DFT results

When a neutral missing oxygen atom (v(O)) (site 3 of 6) in MgCdZn4O6 (P3m1, #156) (supercell size: 36 atoms, reference: pure elements) is calculated with DFT-LDA (remark: doubtful: it includes the strain energy of another functional's geometry), the formation energy is 4.43 eV.
When neutral antisite tellurium on the selenium sublattice (Te(Se)) (site 2 of 2) in Cd4SSe2Te (Pm, #6) (biaxial ε∥ = -1%, (001) plane in the ordered lattice's basis, cell size 32 atoms, μi at pure-element values) is calculated with PET-OMAD-S (machine-learned potential), the formation energy is 0.52 eV.